Simulation summary

1. AsGa2In3P4 (space group R3m): DFT-r2SCAN formation energy -0.4 eV per atom
2. Ag2O4U (space group I4/mmm): DFT-r2SCAN formation energy -1.9 eV per atom
3. CaSnS2 (space group P4/mmm): PET-MAD-S 1.6 (machine-learned potential) formation energy -1.4 eV per atom
4. CuLaNiSc (space group Amm2): DFT-HSE06 (remark: doubtful: it includes the strain energy of another functional's geometry) formation energy -0.3 eV per atom
5. CaMgZn (space group I4mm): DFT-r2SCAN formation energy -0.1 eV per atom
6. WTiSi2 (space group P4mm): PET-OMAD-S (machine-learned potential) formation energy -0.4 eV per atom
7. CuNiW2 (space group P4/mmm): WC formation energy 0.2 eV per atom
8. AuHf4Ir (space group P4/mmm): TM formation energy -0.5 eV per atom
9. Mo2Nb3N5 (space group P-6m2): DFT-r2SCAN formation energy -0.9 eV per atom
10. vacancy-ordered double perovskite Rb2WCl6 (space group Fm-3m): MACE-MPA-0 (machine-learned potential) formation energy -1.5 eV per atom [observed: formation enthalpy -1429 kJ/mol (single crystal, 298 K)]
11. CHfSbTa (space group P63mc): DFT-PBEsol formation energy -0.6 eV per atom
12. AlInSrTe4 (space group P4/nbm): PET-MAD-S 1.6 (machine-learned potential) formation energy -1.0 eV per atom
13. MgScV2N (space group P4/mmm): DFT (LDA) formation energy -0.6 eV per atom
14. Al2Cl2IBr3 (space group P1): HSE06+D3(BJ) formation energy -1.5 eV per atom
15. RbNa2SbO4 (space group I-42m): DFT (LDA) (remark: doubtful: it includes the strain energy of another functional's geometry) formation energy -1.8 eV per atom
16. HgPb3S4 (space group P4/mmm): PET-OMat-S (machine-learned potential) formation energy -0.4 eV per atom